With DFT-r2SCAN, we obtain for the Mg-Ag-Au compound Mg₃Ag₃Au₂ (space group Pmmm, #47) a bare intraband plasma frequency ħω_p of 7.81 eV, a minimum unscreened plasma energy over polarizations of 7.69 eV, an energy of the lowest plasmon mode of 7.59 eV, a −Re(ε)/Im(ε) at a wavelength of 633 nm of 2.9, a percentage of solar radiation absorbed by an opaque slab of 14 % and a visible transmittance T_vis at a film thickness of 10 nm of 36 %.
Calculations on copper gold silicide (Cu₄AuSi) (space group Imma, #74) with DFT-r2SCAN yield a bare intraband plasma frequency ħω_p of 6.95 eV, a minimum unscreened plasma energy over polarizations of 5.89 eV, an energy of the lowest plasmon mode of 14.38 eV, a −Re(ε)/Im(ε) at a wavelength of 633 nm of 1.4, a percentage of solar radiation absorbed by an opaque slab of 23 % and a visible transmittance T_vis at a film thickness of 10 nm of 32 %.
With DFT-r2SCAN, we obtain for the Ti-Ni-Rh compound Ti₆NiRh (space group I4/mmm, #139) a bare intraband plasma frequency ħω_p of 3.34 eV, a minimum unscreened plasma energy over polarizations of 2.83 eV, an energy of the lowest plasmon mode of 16.10 eV, a −Re(ε)/Im(ε) at a wavelength of 633 nm of 0.17, a percentage of solar radiation absorbed by an opaque slab of 39 % and a visible transmittance T_vis at a film thickness of 10 nm of 25 %.
Calculations on strontium indium germanide (Sr₃In₈Ge₃) (space group Immm, #71) with DFT-r2SCAN yield a bare intraband plasma frequency ħω_p of 3.61 eV, a minimum unscreened plasma energy over polarizations of 3.03 eV, an energy of the lowest plasmon mode of 11.60 eV, a −Re(ε)/Im(ε) at a wavelength of 633 nm of 0.36, a percentage of solar radiation absorbed by an opaque slab of 32 % and a visible transmittance T_vis at a film thickness of 10 nm of 17 %.
Calculations on the Nb-Rh-Ga compound NbRh₃Ga₂ (space group P4/mmm, #123) with DFT-r2SCAN yield a bare intraband plasma frequency ħω_p of 5.30 eV, a minimum unscreened plasma energy over polarizations of 5.06 eV, an energy of the lowest plasmon mode of 20.86 eV, a percentage of solar radiation absorbed by an opaque slab of 42 %, a visible transmittance T_vis at a film thickness of 10 nm of 20 % and a width of the hyperbolic region of 0.00 eV.
Calculations on the Na-Pt-Ga compound Na₂Pt₃Ga (space group R-3m, #166) with DFT-r2SCAN yield a bare intraband plasma frequency ħω_p of 4.99 eV, a minimum unscreened plasma energy over polarizations of 4.56 eV, a −Re(ε)/Im(ε) at a wavelength of 633 nm of 0.48, a percentage of solar radiation absorbed by an opaque slab of 40 %, a visible transmittance T_vis at a film thickness of 10 nm of 31 % and a width of the hyperbolic region of 0.00 eV.
Calculations on the Ta-Co-Ir-Cu compound TaCoIrCu (space group F-43m, #216) with DFT-r2SCAN yield a bare intraband plasma frequency ħω_p of 3.53 eV, an energy of the lowest plasmon mode of 15.94 eV, a percentage of solar radiation absorbed by an opaque slab of 44 %, a visible transmittance T_vis at a film thickness of 10 nm of 21 % and an average interband ε₂ between 800 and 2500 nm of 37.
With DFT-r2SCAN, we obtain for the Y-Ir-Au compound Y₂IrAu (space group Fm-3m, #225) a bare intraband plasma frequency ħω_p of 5.79 eV, an energy of the lowest plasmon mode of 11.33 eV, a −Re(ε)/Im(ε) at a wavelength of 633 nm of 0.09, a percentage of solar radiation absorbed by an opaque slab of 40 %, a visible transmittance T_vis at a film thickness of 10 nm of 42 % and an average interband ε₂ between 800 and 2500 nm of 24.
Calculations on Fe2CoGe (space group P4/mmm) with DFT-r2SCAN yield a bare intraband plasma frequency ħω_p of 6.30 eV, a minimum unscreened plasma energy over polarizations of 6.23 eV, an energy of the lowest plasmon mode of 18.42 eV, a −Re(ε)/Im(ε) at a wavelength of 633 nm of 0.38, a percentage of solar radiation absorbed by an opaque slab of 36 % and a visible transmittance T_vis at a film thickness of 10 nm of 29 %.
Calculations on calcium lanthanum telluride (CaLa₄Te₅) (space group I4/m, #87) with r2SCAN+rVV10 yield a bare intraband plasma frequency ħω_p of 3.87 eV, a minimum unscreened plasma energy over polarizations of 3.60 eV, an energy of the lowest plasmon mode of 10.19 eV, a percentage of solar radiation absorbed by an opaque slab of 57 %, a visible transmittance T_vis at a film thickness of 10 nm of 76 % and a width of the hyperbolic region of 0.00 eV.
Calculations on the Ti-Pt-Ga compound TiPt₉Ga₂ (space group P4/mmm, #123) with DFT-r2SCAN yield a bare intraband plasma frequency ħω_p of 3.62 eV, a minimum unscreened plasma energy over polarizations of 3.56 eV, an energy of the lowest plasmon mode of 21.70 eV, a percentage of solar radiation absorbed by an opaque slab of 40 %, a visible transmittance T_vis at a film thickness of 10 nm of 10 % and a width of the hyperbolic region of 0.00 eV.
With r2SCAN+rVV10, we obtain for SrAl (space group P63/mmc) a bare intraband plasma frequency ħω_p of 2.24 eV, a minimum unscreened plasma energy over polarizations of 1.54 eV, an energy of the lowest plasmon mode of 9.94 eV, a −Re(ε)/Im(ε) at a wavelength of 633 nm of 0.23, a percentage of solar radiation absorbed by an opaque slab of 46 % and a visible transmittance T_vis at a film thickness of 10 nm of 38 %.
Calculations on nickel ruthenium copper germanide (NiRuCuGe) (space group F-43m, #216) with DFT-r2SCAN yield a bare intraband plasma frequency ħω_p of 4.93 eV, an energy of the lowest plasmon mode of 8.38 eV, a −Re(ε)/Im(ε) at a wavelength of 633 nm of 0.11, a percentage of solar radiation absorbed by an opaque slab of 43 %, a visible transmittance T_vis at a film thickness of 10 nm of 29 % and an average interband ε₂ between 800 and 2500 nm of 33.
Calculations on Fe4Si (space group I4/m) with DFT-r2SCAN yield a bare intraband plasma frequency ħω_p of 5.95 eV, an energy of the lowest plasmon mode of 19.26 eV, a −Re(ε)/Im(ε) at a wavelength of 633 nm of 0.19, a percentage of solar radiation absorbed by an opaque slab of 36 %, a visible transmittance T_vis at a film thickness of 10 nm of 26 % and a width of the hyperbolic region of 0.00 eV.
With DFT-r2SCAN, we obtain for the Nb-Mo compound NbMo₄ (space group C2/m, #12) a bare intraband plasma frequency ħω_p of 7.79 eV, a minimum unscreened plasma energy over polarizations of 7.73 eV, an energy of the lowest plasmon mode of 11.18 eV, a −Re(ε)/Im(ε) at a wavelength of 633 nm of 0.03, a percentage of solar radiation absorbed by an opaque slab of 33 % and a visible transmittance T_vis at a film thickness of 10 nm of 14 %.
Calculations on the Mg-Rh-Pd compound Mg₈RhPd₂ (space group C2/m, #12) with DFT-r2SCAN yield a bare intraband plasma frequency ħω_p of 5.60 eV, a minimum unscreened plasma energy over polarizations of 4.91 eV, an energy of the lowest plasmon mode of 11.98 eV, a −Re(ε)/Im(ε) at a wavelength of 633 nm of 1.2, a percentage of solar radiation absorbed by an opaque slab of 25 % and a visible transmittance T_vis at a film thickness of 10 nm of 34 %.
With DFT-r2SCAN, we obtain for the Sr-Mg-Sn-Bi compound Sr₂Mg₄Sn₃Bi (space group P-4m2, #115) a bare intraband plasma frequency ħω_p of 4.19 eV, a minimum unscreened plasma energy over polarizations of 0.28 eV, an energy of the lowest plasmon mode of 11.47 eV, a percentage of solar radiation absorbed by an opaque slab of 48 %, a visible transmittance T_vis at a film thickness of 10 nm of 18 % and a width of the hyperbolic region of 0.85 eV.
Calculations on Y2Pd2Ag3 (space group C2/m) with DFT-r2SCAN yield a bare intraband plasma frequency ħω_p of 4.21 eV, a minimum unscreened plasma energy over polarizations of 3.39 eV, an energy of the lowest plasmon mode of 10.27 eV, a −Re(ε)/Im(ε) at a wavelength of 633 nm of 0.24, a percentage of solar radiation absorbed by an opaque slab of 42 % and a visible transmittance T_vis at a film thickness of 10 nm of 35 %.
With DFT-r2SCAN, we obtain for lanthanum nickel zinc arsenide (La₂Ni₃ZnAs₄) (space group P-4m2, #115) a bare intraband plasma frequency ħω_p of 2.99 eV, a minimum unscreened plasma energy over polarizations of 2.33 eV, an energy of the lowest plasmon mode of 15.99 eV, a percentage of solar radiation absorbed by an opaque slab of 48 %, a visible transmittance T_vis at a film thickness of 10 nm of 26 % and a width of the hyperbolic region of 0.00 eV.
Calculations on TaV3C (space group Pnma) with DFT-r2SCAN yield a bare intraband plasma frequency ħω_p of 3.65 eV, a minimum unscreened plasma energy over polarizations of 2.87 eV, an energy of the lowest plasmon mode of 22.13 eV, a percentage of solar radiation absorbed by an opaque slab of 41 %, a visible transmittance T_vis at a film thickness of 10 nm of 19 % and a width of the hyperbolic region of 0.00 eV.
With DFT-r2SCAN, we obtain for the Sc-Ru-Al compound Sc₄RuAl (space group F-43m, #216) a bare intraband plasma frequency ħω_p of 1.10 eV, an energy of the lowest plasmon mode of 13.04 eV, a percentage of solar radiation absorbed by an opaque slab of 41 %, a visible transmittance T_vis at a film thickness of 10 nm of 20 % and an average interband ε₂ between 800 and 2500 nm of 47.
Calculations on the Lu-Ru-Cu compound Lu₃Ru₂Cu (space group P4/mmm, #123) with DFT-r2SCAN yield a bare intraband plasma frequency ħω_p of 4.97 eV, a minimum unscreened plasma energy over polarizations of 4.43 eV, an energy of the lowest plasmon mode of 12.35 eV, a −Re(ε)/Im(ε) at a wavelength of 633 nm of 0.01, a percentage of solar radiation absorbed by an opaque slab of 41 % and a visible transmittance T_vis at a film thickness of 10 nm of 30 %.
Calculations on MoMn3N (space group Pm-3m) with DFT-r2SCAN yield a bare intraband plasma frequency ħω_p of 2.92 eV, an energy of the lowest plasmon mode of 13.16 eV, a −Re(ε)/Im(ε) at a wavelength of 633 nm of 0.06, a percentage of solar radiation absorbed by an opaque slab of 39 %, a visible transmittance T_vis at a film thickness of 10 nm of 20 % and an average interband ε₂ between 800 and 2500 nm of 54.
Calculations on TbCu4Al8 (space group I4/mmm) with DFT-r2SCAN yield a bare intraband plasma frequency ħω_p of 4.50 eV, a minimum unscreened plasma energy over polarizations of 4.42 eV, an energy of the lowest plasmon mode of 16.30 eV, a −Re(ε)/Im(ε) at a wavelength of 633 nm of 0.09, a percentage of solar radiation absorbed by an opaque slab of 33 % and a visible transmittance T_vis at a film thickness of 10 nm of 13 %.
With DFT-r2SCAN, we obtain for the Sc-Rh-Zn compound Sc₂RhZn (space group Pmma, #51) a bare intraband plasma frequency ħω_p of 4.15 eV, a minimum unscreened plasma energy over polarizations of 3.21 eV, an energy of the lowest plasmon mode of 12.88 eV, a −Re(ε)/Im(ε) at a wavelength of 633 nm of 0.31, a percentage of solar radiation absorbed by an opaque slab of 43 % and a visible transmittance T_vis at a film thickness of 10 nm of 39 %.
Calculations on the Sc-Ni-Rh compound Sc₄Ni₂Rh (space group R-3m, #166) with DFT-r2SCAN yield a bare intraband plasma frequency ħω_p of 3.60 eV, a minimum unscreened plasma energy over polarizations of 3.41 eV, an energy of the lowest plasmon mode of 12.42 eV, a −Re(ε)/Im(ε) at a wavelength of 633 nm of 0.10, a percentage of solar radiation absorbed by an opaque slab of 46 % and a visible transmittance T_vis at a film thickness of 10 nm of 35 %.
With DFT-r2SCAN, we obtain for the Ca-Ag-Au compound Ca₃AgAu₃ (space group Imm2, #44) a bare intraband plasma frequency ħω_p of 4.36 eV, a minimum unscreened plasma energy over polarizations of 3.69 eV, an energy of the lowest plasmon mode of 8.08 eV, a −Re(ε)/Im(ε) at a wavelength of 633 nm of 0.73, a percentage of solar radiation absorbed by an opaque slab of 38 % and a visible transmittance T_vis at a film thickness of 10 nm of 41 %.
With DFT-r2SCAN, we obtain for Hf3PdAl3Ge2 (space group P-62m) a bare intraband plasma frequency ħω_p of 2.83 eV, a minimum unscreened plasma energy over polarizations of 2.13 eV, an energy of the lowest plasmon mode of 18.09 eV, a percentage of solar radiation absorbed by an opaque slab of 45 %, a visible transmittance T_vis at a film thickness of 10 nm of 19 % and a width of the hyperbolic region of 0.00 eV.
With DFT-r2SCAN, we obtain for the Sc-Pd-Al compound Sc₂Pd₂Al (space group C2/c, #15) a bare intraband plasma frequency ħω_p of 3.24 eV, a minimum unscreened plasma energy over polarizations of 2.42 eV, an energy of the lowest plasmon mode of 12.15 eV, a −Re(ε)/Im(ε) at a wavelength of 633 nm of 0.45, a percentage of solar radiation absorbed by an opaque slab of 39 % and a visible transmittance T_vis at a film thickness of 10 nm of 36 %.
With DFT-r2SCAN, we obtain for nickel zinc phosphide (Ni₇ZnP₂) (space group I4/mmm, #139) a bare intraband plasma frequency ħω_p of 4.09 eV, a minimum unscreened plasma energy over polarizations of 3.90 eV, an energy of the lowest plasmon mode of 18.26 eV, a −Re(ε)/Im(ε) at a wavelength of 633 nm of 0.29, a percentage of solar radiation absorbed by an opaque slab of 37 % and a visible transmittance T_vis at a film thickness of 10 nm of 25 %.
Calculations on the Sr-Ca-Ag compound SrCa₆Ag₂ (space group C2/m, #12) with DFT-r2SCAN yield a bare intraband plasma frequency ħω_p of 3.33 eV, a minimum unscreened plasma energy over polarizations of 3.04 eV, an energy of the lowest plasmon mode of 3.92 eV, a width Δ(ħω) of the transparency band above the plasmon of 0.00 eV, a −Re(ε)/Im(ε) at a wavelength of 633 nm of 1.9 and a percentage of solar radiation absorbed by an opaque slab of 25 %.
Calculations on La2Pt4Zn5 (space group Fmmm) with DFT-r2SCAN yield a bare intraband plasma frequency ħω_p of 3.32 eV, a minimum unscreened plasma energy over polarizations of 3.12 eV, an energy of the lowest plasmon mode of 10.66 eV, a −Re(ε)/Im(ε) at a wavelength of 633 nm of 0.36, a percentage of solar radiation absorbed by an opaque slab of 41 % and a visible transmittance T_vis at a film thickness of 10 nm of 34 %.